1. Al₁₂W in Im-3, cubic: RPBE//rev-vdW-DF2 (remark: not checked against measurements) Gibbs free energy of formation at 200 °C (harmonic approximation) -0.062 eV atom⁻¹, Gibbs free energy of formation at 300 °C (harmonic approximation) -0.060 eV atom⁻¹, Gibbs free energy of formation at 400 °C (harmonic approximation) -0.058 eV atom⁻¹
2. B₃Ru₂ in P6₃/mmc, hexagonal: RPBE//rev-vdW-DF2 (remark: not checked against measurements) Gibbs free energy of formation at 200 °C (harmonic approximation) -0.338 eV atom⁻¹, Gibbs free energy of formation at 300 °C (harmonic approximation) -0.338 eV atom⁻¹, Gibbs free energy of formation at 400 °C (harmonic approximation) -0.338 eV atom⁻¹
3. alpha-Si₃Ta₅: r²SCAN+rVV10//rev-vdW-DF2 (remark: not checked against measurements) Gibbs free energy of formation at 200 °C (harmonic approximation) -0.655 eV atom⁻¹, Gibbs free energy of formation at 300 °C (harmonic approximation) -0.650 eV atom⁻¹, Gibbs free energy of formation at 400 °C (harmonic approximation) -0.645 eV atom⁻¹
4. F₄V in P2₁/c, monoclinic: RPBE//rev-vdW-DF2 (remark: not checked against measurements; has imaginary modes; open d shells are described poorly without a U) harmonic ΔG of formation from V(s) + F₂(g) at 200 °C and 1 bar F₂ -2.387 eV atom⁻¹, harmonic ΔG of formation from V(s) + F₂(g) at 300 °C and 1 bar F₂ -2.323 eV atom⁻¹, harmonic ΔG of formation from V(s) + F₂(g) at 400 °C and 1 bar F₂ -2.261 eV atom⁻¹
5. TaO2 in I41/a: r²SCAN+rVV10//rev-vdW-DF2 (remark: not checked against measurements) harmonic ΔG of formation from Ta(s) + O₂(g) at 200 °C and 1 bar O₂ -2.580 eV atom⁻¹, harmonic ΔG of formation from Ta(s) + O₂(g) at 300 °C and 1 bar O₂ -2.518 eV atom⁻¹, harmonic ΔG of formation from Ta(s) + O₂(g) at 400 °C and 1 bar O₂ -2.458 eV atom⁻¹
6. Ir2Al9 in P21/c: rev-vdW-DF2 (remark: not checked against measurements) Gibbs free energy of formation at 200 °C (harmonic approximation) -0.507 eV atom⁻¹, Gibbs free energy of formation at 300 °C (harmonic approximation) -0.505 eV atom⁻¹, Gibbs free energy of formation at 400 °C (harmonic approximation) -0.502 eV atom⁻¹
7. CrB-type ZrAl in Cmcm: r²SCAN+rVV10//rev-vdW-DF2 (remark: not checked against measurements) Gibbs free energy of formation at 200 °C (harmonic approximation) -0.505 eV atom⁻¹, Gibbs free energy of formation at 300 °C (harmonic approximation) -0.500 eV atom⁻¹, Gibbs free energy of formation at 400 °C (harmonic approximation) -0.495 eV atom⁻¹
8. PPd₆ in P2₁/c, monoclinic: RPBE//rev-vdW-DF2 (remark: not checked against measurements; counts from a falsely ferromagnetic state of an element) harmonic Gibbs free energy of formation at 200 °C from solid Pd and black phosphorus -0.331 eV atom⁻¹, harmonic Gibbs free energy of formation at 300 °C from solid Pd and black phosphorus -0.333 eV atom⁻¹, harmonic Gibbs free energy of formation at 400 °C from solid Pd and black phosphorus -0.335 eV atom⁻¹
9. Mo4P3 in Pnma: rev-vdW-DF2 (remark: not checked against measurements) harmonic Gibbs free energy of formation at 200 °C from solid Mo and black phosphorus -0.556 eV atom⁻¹, harmonic Gibbs free energy of formation at 300 °C from solid Mo and black phosphorus -0.554 eV atom⁻¹, harmonic Gibbs free energy of formation at 400 °C from solid Mo and black phosphorus -0.551 eV atom⁻¹
10. Ta3N5 in Cmcm: r²SCAN+rVV10//rev-vdW-DF2 (remark: not checked against measurements) harmonic ΔG of formation from Ta(s) + N₂(g) at 200 °C and 1 bar N₂ -1.035 eV atom⁻¹, harmonic ΔG of formation from Ta(s) + N₂(g) at 300 °C and 1 bar N₂ -0.978 eV atom⁻¹, harmonic ΔG of formation from Ta(s) + N₂(g) at 400 °C and 1 bar N₂ -0.922 eV atom⁻¹
11. TiBr3 in R-3: r²SCAN+rVV10//rev-vdW-DF2 (remark: not checked against measurements; has imaginary modes; open d shells are described poorly without a U) harmonic ΔG of formation from Ti(s) + Br₂(g) at 200 °C and 1 bar Br₂ -1.379 eV atom⁻¹, harmonic ΔG of formation from Ti(s) + Br₂(g) at 300 °C and 1 bar Br₂ -1.322 eV atom⁻¹, harmonic ΔG of formation from Ti(s) + Br₂(g) at 400 °C and 1 bar Br₂ -1.266 eV atom⁻¹
12. rutile-type F₂V: rev-vdW-DF2 (remark: not checked against measurements; has imaginary modes; open d shells are described poorly without a U) harmonic ΔG of formation from V(s) + F₂(g) at 200 °C and 1 bar F₂ -2.266 eV atom⁻¹, harmonic ΔG of formation from V(s) + F₂(g) at 300 °C and 1 bar F₂ -2.212 eV atom⁻¹, harmonic ΔG of formation from V(s) + F₂(g) at 400 °C and 1 bar F₂ -2.158 eV atom⁻¹
13. Ni12P5 in I4/m: RPBE//rev-vdW-DF2 (remark: not checked against measurements; has imaginary modes) harmonic Gibbs free energy of formation at 200 °C from solid Ni and black phosphorus -0.476 eV atom⁻¹, harmonic Gibbs free energy of formation at 300 °C from solid Ni and black phosphorus -0.479 eV atom⁻¹, harmonic Gibbs free energy of formation at 400 °C from solid Ni and black phosphorus -0.483 eV atom⁻¹
14. Hf₂Si in I4/mcm, tetragonal: rev-vdW-DF2 (remark: not checked against measurements) Gibbs free energy of formation at 200 °C (harmonic approximation) -0.705 eV atom⁻¹, Gibbs free energy of formation at 300 °C (harmonic approximation) -0.701 eV atom⁻¹, Gibbs free energy of formation at 400 °C (harmonic approximation) -0.697 eV atom⁻¹
15. fluorite-type CoSi₂: RPBE//rev-vdW-DF2 (remark: not checked against measurements) Gibbs free energy of formation at 200 °C (harmonic approximation) -0.414 eV atom⁻¹, Gibbs free energy of formation at 300 °C (harmonic approximation) -0.413 eV atom⁻¹, Gibbs free energy of formation at 400 °C (harmonic approximation) -0.413 eV atom⁻¹